First-principles data

We ran r2SCAN meta-GGA on BiTi₂O₄ (C2/m) and found that its formation energy is -2.71 eV/atom. When the NaAg₂Mg₂Ga₃S₈(110) surface (Pc) is calculated with r2SCAN meta-GGA, the surface formation energy is 0.46 J/m^2.